Simulation summary

antipolar Pbca-ZrO<sub>2</sub> with 6.25% of the host cations replaced by silicon, clamped to the polar phase's (111) plane at +2% biaxial strain, in its own lowest orientation, one quasi-random Zr30Si2O64 cell; r2SCAN+rVV10; volume per cation site 34.22 Å³; mean in-plane stress (positive if tensile) 7.8 GPa
reaction in which aqueous peracetic acid oxidizes the silicon–hydrogen bond of the Si(GeH<sub>3</sub>)F<sub>2</sub>-H cluster model for SiGe, 3 further explicit waters, etchant at 1 mol/L, multistep oxidation; LC-ωPBE-D3(BJ)/SMD//B3LYP-D4 (remark: this method missed its lab check); Gibbs energy of the reactant complex relative to the separated reactants (25 °C) 24.1 kJ/mol; Gibbs energy of the first transition state relative to the separated reactants (Si-O forms and H transfer, 25 °C) 30.6 kJ/mol; Gibbs energy of the intermediate relative to the separated reactants (adduct, 25 °C) 31.5 kJ/mol; Gibbs energy of the second transition state relative to the separated reactants (H-O forms, Si-H breaks, O-O breaks and H transfer, 25 °C) 89.5 kJ/mol; Gibbs energy of the product complex relative to the separated reactants (25 °C) -442.1 kJ/mol
antiparallel CdBr<sub>2</sub>/InSe heterobilayer with AbbA AcB stacking (CdBr<sub>2</sub> on top), sites lettered from the bottom, anions in capitals, strained to a common lattice; LDA (remark: not checked against measurements); energy relative to AbbA BaC stacking 61.01 meV per unit cell; interlayer spacing between the facing atomic planes 3.725 Å; electrostatic potential step (vacuum above minus below) 30.3 mV
amorphous form of InGaZnO<sub>4</sub>, O atom (bonded to 1 In, 1 Ga and 2 Zn; 3.85 Å from the defect) at interstitial H (charge -1; as a hydroxyl; nearest metals Zn at 2.4 Å, Zn at 2.5 Å, Ga at 2.5 Å, Ga at 2.5 Å and In at 2.8 Å); r²SCAN (remark: not checked against measurements; a learned potential made the glass; metals trap two of the electrons, and in HSE06 such forms are almost never as stable as charge +1; without the cell's charged background, about 0.2 eV higher per unit of positive charge; with the core hole its sign may differ); initial-state O 1s binding-energy shift (relative to its element's mean in the defect-free film) 0.16 eV; initial-state O 1s binding-energy shift (relative to the same atom without the defect) 0.00 eV
Ru(0001) slab with an ordered (2×2) overlayer of O adatoms in threefold hcp positions (¼ monolayer), C atom (in C8H13Pt; bonded to 3 H and Pt; one of 2 alike) of the adsorbed product of the step Pt(MeCp)Me3 → Pt(MeCp)Me2* + Me*, coverage 0.99 per nm²; RPBE ΔSCF on r2SCAN+rVV10 geometries (remark: not checked against measurements; the product may have lower forms); core-level C 1s binding-energy shift (relative to C bonded to 3 H and Pt in gaseous Pt(MeCp)Me3, after adding the adsorbate-free surface's work function) -0.59 eV
C11b MoSi<sub>2</sub>, niobium dopant on a molybdenum site (Nb<sub>Mo</sub>); PBEsol (remark: not checked against measurements); lowest principal value of the elastic dipole (positive if it expands the crystal) 2.8 eV; middle principal value of the elastic dipole (positive if it expands the crystal) 2.8 eV; highest principal value of the elastic dipole (positive if it expands the crystal) 7.5 eV
Ir1 Ta1 in Pmma, r2SCAN structure, axes b < c < a; LAK; mean Fermi velocity 5.32 ×10⁵ m/s
thiospinel CuZr<sub>2</sub>S<sub>4</sub>, r2SCAN structure; PBEsol + Boltzmann transport with a constant relaxation time (remark: the same calculation in r2SCAN missed its lab check on Hall coefficients for a constant mean free path); ordinary weak-field Hall coefficient at 295 K (negative if electron-like) -6.31 ×10⁻¹⁰ m³/C
amorphous 1:3:6 indium-gallium-zinc oxide, O atom (bonded to 1 In and 3 Zn; 3.62 Å from the defect) at interstitial H (charge -1; as a hydroxyl; nearest metals Zn at 2.4 Å, Zn at 2.4 Å, Zn at 2.6 Å, Zn at 2.7 Å and In at 2.7 Å); HSE06 on r2SCAN geometries (remark: such values missed their lab check; a learned potential made the glass; it may ionize in a larger cell; metals trap two of the electrons, and in HSE06 such forms are almost never as stable as charge +1); quadrupole coupling C_Q of ¹⁷O 2.68 MHz
bare Ir(111), C atom (in C14H17Ru; bonded to 3 C, and to Ir of the surface) of reacted Ru(EtCp)2 (split into C14H17Ru (on Ir) and H (on Ir)), coverage 0.98 per nm²; r2SCAN on r2SCAN+rVV10 geometries (remark: other products may be lower); Bader charge of C (ground state) -0.04 e; Bader charge of C (with the core hole, counting its charge) -1.12 e; adsorbate's gain of Bader electrons with the core hole (which overstates the charge transfer) 0.97
gas-phase dissociation RhH(chd)⁺ (rearranged) → Rh(chd)⁺ + H, chd: 1,3-cyclohexadiene; ωB97M-V//ωB97X-D3(BJ) (remark: not checked against measurements); dissociation energy at 0 K 2.36 eV
rhombohedral LiNbO<sub>3</sub> in R3c, ruthenium dopant on a lithium site (Ru<sub>Li</sub>); r2SCAN with HSE06 band edges (remark: a charge may not be stable; a further charge may be stable); lowest stable charge -1 e